Calculated properties

orthorhombic As2AuHgNaSr (#51) was studied in r2SCAN+rVV10, where its bulk modulus equals 50 GPa. Within r2SCAN, orthorhombic In5Pd7 (#71) is found to have a bulk modulus of 136 GPa. rhombohedral B36CMg3Si9 (#160) was studied in r2SCAN, where its bulk modulus equals 168 GPa. orthorhombic CoNi2S6 (#61) was studied in r2SCAN, where its bulk modulus equals 99 GPa.